When a neutral Mg vacancy in MgPrNi4 (space group F-43m) (24-atom cell) is calculated with r2SCAN, the total spin moment m_s of the cell is 5.19 Bohr magnetons and the highest spin magnetic moment among all atomic sites is 1.897 Bohr magnetons. When the neutral nitrogen self-interstitial in orthorhombic InAlN₂ (indium aluminum nitride) (space group Pmn2₁) (32-atom cell) is calculated with SOGGA11, the total spin moment m_s of the cell is 1 Bohr magnetons and the highest spin magnetic moment among all atomic sites is 0.389 Bohr magnetons. When Sb substituting for Ta in Ta2VO6 (space group P42/mnm) (1 in 8) is calculated with r2SCAN (remark: not the ground state), the total spin moment m_s of the cell is 10 Bohr magnetons and the highest spin magnetic moment among all atomic sites is 2.006 Bohr magnetons. We ran PBEsol on a zinc substitutional on silver in tetragonal Rb₅AgO₂Te (space group P4/mmm) (1 in 4) and found that its total spin moment m_s of the cell is 0.926 Bohr magnetons and its highest spin magnetic moment among all atomic sites is 0.020 Bohr magnetons. When an yttrium substitutional on titanium in ramsdellite-type TiO₂ (1 in 8) is calculated with optPBE-vdW, the total spin moment m_s of the cell is 0.996 Bohr magnetons and the highest spin magnetic moment among all atomic sites is 0.586 Bohr magnetons. When a mercury substitutional on silver in monoclinic Cs₃KAg₂Sb₂ (cesium potassium silver antimonide) (space group Pm) (1 in 8) is calculated with PBEsol (remark: doubtful), the total spin moment m_s of the cell is 0.249 Bohr magnetons and the highest spin magnetic moment among all atomic sites is 0.023 Bohr magnetons. When a copper substitutional on magnesium in bridgmanite (MgSiO₃) (space group Pnma) (1 in 8) is calculated with PBEsol+SOC, the total spin moment m_s of the cell is 0.993 Bohr magnetons, the highest spin magnetic moment among all atomic sites is 0.602 Bohr magnetons and the maximum absolute site-resolved orbital moment m_orb is 0.054 Bohr magnetons. We ran SCAN on an arsenic substitutional on silicon (site 1 of 2) in keatite (SiO₂) (1 in 12) and found that its total spin moment m_s of the cell is 1 Bohr magnetons and its highest spin magnetic moment among all atomic sites is 0.234 Bohr magnetons. When a neutral P interstitial in In2AlP3 (space group Pm) (24-atom cell) is calculated with rVV10 (remark: doubtful), the total spin moment m_s of the cell is 0.107 Bohr magnetons and the highest spin magnetic moment among all atomic sites is 0.025 Bohr magnetons. We ran PBEsol+SOC on a copper substitutional on calcium in brownmillerite Ca₂Al₂O₅ (1 in 8) and found that its total spin moment m_s of the cell is 0.998 Bohr magnetons, its highest spin magnetic moment among all atomic sites is 0.565 Bohr magnetons and its maximum absolute site-resolved orbital moment m_orb is 0.100 Bohr magnetons. When a nickel substitutional on bismuth in tetragonal MgBi₂O₆ (magnesium bismuth oxide) (space group P4₂/mnm) (1 in 8) is calculated with PBEsol (remark: doubtful: the cell isn't fully relaxed), the total spin moment m_s of the cell is 1.004 Bohr magnetons and the highest spin magnetic moment among all atomic sites is 0.154 Bohr magnetons. When V substituting for Sn in SnSiO4 (space group Cmmm) (1 in 4) is calculated with mBJ, the total spin moment m_s of the cell is 1 Bohr magnetons and the highest spin magnetic moment among all atomic sites is 0.908 Bohr magnetons. When a gold substitutional on zirconium in orthorhombic CaZrO₃ (1 in 8) is calculated with r2SCAN, the total spin moment m_s of the cell is 1 Bohr magnetons and the highest spin magnetic moment among all atomic sites is 0.396 Bohr magnetons. We ran r2SCAN on Cd substituting for Al in TaIrCoAl (space group R3m) (1 in 8) (remark: doubtful) and found that its total spin moment m_s of the cell is 0.259 Bohr magnetons and its highest spin magnetic moment among all atomic sites is 1.678 Bohr magnetons. When a manganese substitutional on phosphorus (site 2 of 2) in orthorhombic CdP₂ (1 in 16) is calculated with TM, the total spin moment m_s of the cell is 4 Bohr magnetons and the highest spin magnetic moment among all atomic sites is 3.628 Bohr magnetons. When Bi substituting for Ti in NiCr2TiO6 (space group R3) (1 in 4) is calculated with r²SCAN+rVV10, the total spin moment m_s of the cell is 15 Bohr magnetons and the highest spin magnetic moment among all atomic sites is 2.533 Bohr magnetons. We ran r2SCAN on a strontium substitutional on yttrium in M-type YTaO₄ (1 in 4) and found that its total spin moment m_s of the cell is 0.995 Bohr magnetons and its highest spin magnetic moment among all atomic sites is 0.130 Bohr magnetons. We ran WC on Cl substituting for S in Cs2PdS2 (space group Immm) (1 in 14) and found that its total spin moment m_s of the cell is 1 Bohr magnetons and its highest spin magnetic moment among all atomic sites is 0.423 Bohr magnetons. We ran PBEsol on a bromine substitutional on selenium (site 3 of 3) in orthorhombic Cu₂CdGeSe₄ (1 in 16) (remark: doubtful: the moment doesn't fit the electron count, so bands are partly filled on this k-mesh) and found that its total spin moment m_s of the cell is 0.777 Bohr magnetons and its highest spin magnetic moment among all atomic sites is 0.131 Bohr magnetons. We ran r²SCAN+rVV10 on a strontium substitutional on yttrium in tetragonal YFeC (yttrium iron carbide) (space group P4₂/mmc) (1 in 8) (remark: doubtful) and found that its total spin moment m_s of the cell is 14.24 Bohr magnetons. We ran BLYP on a molybdenum substitutional on titanium (site 2 of 2) in rhombohedral La₄Ti₃O₁₂ (lanthanum titanium oxide) (space group R-3) (1 in 6) and found that its total spin moment m_s of the cell is 2 Bohr magnetons. When an aluminum substitutional on iron in tetragonal Fe₂PtNi intermetallic (space group I4/mmm) (1 in 16) is calculated with HSE06 (remark: doubtful), the total spin moment m_s of the cell is 54.81 Bohr magnetons. We ran Hartree-Fock on a silver substitutional on zinc in orthorhombic perovskite ZnGeO₃ (1 in 8) and found that its total spin moment m_s of the cell is 1 Bohr magnetons and its highest spin magnetic moment among all atomic sites is 0.787 Bohr magnetons. We ran r2SCAN on Ag substituting for Mo in MgMoN2 (space group P63/mmc) (1 in 8) and found that its total spin moment m_s of the cell is 2.943 Bohr magnetons and its highest spin magnetic moment among all atomic sites is 0.384 Bohr magnetons. We ran rVV10 on Se substituting for Cl (site 2 of 3) in TcCl3 (space group R-3m) (1 in 18) (remark: doubtful: it relaxed to a cell whose proportions differ from the given one's by over 8%) and found that its total spin moment m_s of the cell is 1 Bohr magnetons and its highest spin magnetic moment among all atomic sites is 0.426 Bohr magnetons. We ran r²SCAN+D4 on a neutral vacant boron site in monoclinic Ba₂MgB₂S₆ (space group C2/m) (33-atom cell) and found that its total spin moment m_s of the cell is 1 Bohr magnetons and its highest spin magnetic moment among all atomic sites is 0.209 Bohr magnetons. We ran LDA on a neutral vacant germanium site (site 1 of 2) in monoclinic GeNO₂ (space group Pm) (32-atom cell) and found that its total spin moment m_s of the cell is 4 Bohr magnetons and its highest spin magnetic moment among all atomic sites is 0.834 Bohr magnetons. When a nitrogen substitutional on oxygen (site 3 of 4) in orthorhombic Mg₅ZnO₆ (magnesium zinc oxide) (space group Pmmm) (1 in 24) is calculated with PBEsol+SOC, the total spin moment m_s of the cell is 0.999 Bohr magnetons, the highest spin magnetic moment among all atomic sites is 0.314 Bohr magnetons and the maximum absolute site-resolved orbital moment m_orb is 0.010 Bohr magnetons. We ran PBEsol+D3(BJ) on Sb substituting for Te (next to 3 Cd and 1 Mg) in Mg3Cd3S4Te2 (space group P3m1) (1 in 8) (remark: doubtful: the moment doesn't fit the electron count, so bands are partly filled on this k-mesh) and found that its total spin moment m_s of the cell is 0.594 Bohr magnetons and its highest spin magnetic moment among all atomic sites is 0.249 Bohr magnetons. When Al substituting for V (site 1 of 2) in TaWV2S8 (space group Pmm2) (1 in 4) is calculated with HSE06 (remark: doubtful: a missing or small moment may come from starting with too little spin, or none), the total spin moment m_s of the cell is 0.001 Bohr magnetons and the highest spin magnetic moment among all atomic sites is 0.004 Bohr magnetons. We ran r²SCAN+rVV10 on a neutral vacant oxygen site (site 1 of 2) in double perovskite Pb₂CoTeO₆ (space group C2/m) (30-atom cell) and found that its total spin moment m_s of the cell is 9 Bohr magnetons and its highest spin magnetic moment among all atomic sites is 2.611 Bohr magnetons. We ran M05 on a vanadium substitutional on uranium in tetragonal Cs₂US₄ (cesium uranium sulfide) (space group I4/mmm) (1 in 5) and found that its total spin moment m_s of the cell is 1 Bohr magnetons and its highest spin magnetic moment among all atomic sites is 0.285 Bohr magnetons.